Computed values

* (001)-oriented AlCsSe₂ surface (C2/c), 11.1 Å film: PBEsol surface energy per unit area 0.47 J m⁻²
* (101̄1)-oriented Sn₄Rh₃ surface (R3̄m), 10.5 Å film: SOGGA (remark: doubtful: it includes the strain energy of another functional's geometry) surface energy per unit area 1.15 J m⁻²
* Pt2Sn5, (10-11) film, about 8 Å thick, with Pb for the outermost Sn: SG4 workfunction 3.81 eV
* AgRb₂AsS₄ (P1̄), neutral Ag-site vacancy, 32-atom cell, from the pure elements: LDA (remark: doubtful: it includes the strain energy of another functional's geometry) formation energy 1.17 eV
* (010)-oriented In₅Cu₂Sr surface (C2/m), 7.8 Å film: r2SCAN surface energy per unit area 0.81 J m⁻²
* Sn₂Au₄Sb (P2₁/m), Ga substituting for Au (7-fold site), 1 in 16: optB88-vdW (remark: doubtful: it includes the strain energy of another functional's geometry) energy of substitution 0.18 eV
* Li₂FrAs, (010) film, about 14 Å thick (on the ordered crystal's own axes): WC computed band gap Eg 0.59 eV
* rhombohedral Al₈Mn₅, Fe substituting for Mn (next to 6 Al and 6 Mn), 1 in 10: r2SCAN density of electronic states g(E) within roughly 0.4 eV on either side of the Fermi level 0.488 states/eV per atom, spin polarisation near the Fermi level -24.33 %, net spin magnetisation per cell 27.62 Bohr magnetons, largest local magnetic moment (spin contribution) 3.332 Bohr magnetons
* HfSc₆MgN₈ (C2/m), neutral N-site vacancy (next to 1 Mg and 5 Sc), 48-atom cell, from the pure elements: HSE06 (remark: doubtful: it includes the strain energy of another functional's geometry) formation energy 3.54 eV
* Ru5Rh (R32): HSE06 computed band gap Eg 0.00 eV
* (110)-oriented Ga₂Si₂O₇ surface (C2/m), 14.5 Å film: r2SCAN conduction band minimum below the vacuum level 4.39 eV
* In₅Cu (I4/mcm): HSE06 computed band gap Eg 0.00 eV
* Mo₃Nb₂HfN₆ (P312), Ta substituting for Nb (site 2 of 2), 1 in 6: optB88-vdW density of electronic states g(E) within roughly 0.4 eV on either side of the Fermi level 0.382 states/eV per atom
* ZnSr (Pnma), neutral C in an interstitial position, 32-atom cell, Sr-rich: vdW-DF3-opt2 (remark: doubtful: it includes the strain energy of another functional's geometry) formation energy 1.55 eV
* monoclinic WZnO₄, Re substituting for W, 1 in 4: HSE06 computed maximum gap around the Fermi energy 2.308 eV, computed E_gap (HOMO-LUMO) 1.554 eV, net spin magnetisation per cell 1 Bohr magnetons
* GaRhLi₂ (F4̄3m): rSCAN density of electronic states g(E) within roughly 0.4 eV on either side of the Fermi level 0.301 states/eV per atom
* (100)-oriented Ga₄InP₅ surface (I4̄m2), 5.9 Å film: HSE06 conduction band minimum below the vacuum level 4.71 eV
* FePtNi2 (I4/mmm), (100) surface, 3.6 Å film: PET-OMat-S (machine-learned potential) surface energy per unit area 2.21 J m⁻²
* (110)-oriented Co₅MnTi₄ surface (P4/mmm), 8.3 Å film: SevenNet-0 (machine-learned potential) surface energy per unit area 1.43 J m⁻²
* SnSi6CGe6 (P1), neutral Ge vacancy (site 2 of 6), 28-atom cell: GFN1-xTB (tight binding) density of electronic states g(E) within roughly 0.4 eV on either side of the Fermi level 0.212 states/eV per atom
* (112̄0)-oriented Al₄GaN₂As₃ surface (R3m), 5.5 Å film: HSE06 (remark: doubtful: the cells may differ in a second way, such as a distortion that only some of them made, so their differences needn't come from the stated change) ionization potential (IP) 5.57 eV
* (100)-oriented CuPd₂Fe surface (I4/mmm), 7.8 Å film: EAM (force field) surface energy per unit area 1.66 J m⁻²
* Rh₂V₃ (I4/mmm): PET-MAD-S 1.6 (machine-learned potential) formation energy per atom -0.36 eV/atom
* (100)-oriented EuLi₂GeS₄ surface (I4̄2m), 6.5 Å film: PET-OMat-S (machine-learned potential) surface energy per unit area 0.33 J m⁻²